Computed values

## Si(111), with one H on each top Si atom, etch step (*Si)3Si• + CCl4(g) → (*Si)3SiCl + CCl3(g) (the dangling bond taking Cl from CCl4), 1.15 nm² cell
HSE06-D3(BJ)//r²SCAN+rVV10 with a ωB97M-V cluster correction results
remark: not checked against measurements
E_ads = E(surface + reactant) − E(surface) − E(reactant): -0.44 eV
reaction energy from separated reactants to separated products: -1.41 eV
final-state energy relative to the separated reactants (products still adsorbed): -1.72 eV
E_des of the gaseous product: 0.32 eV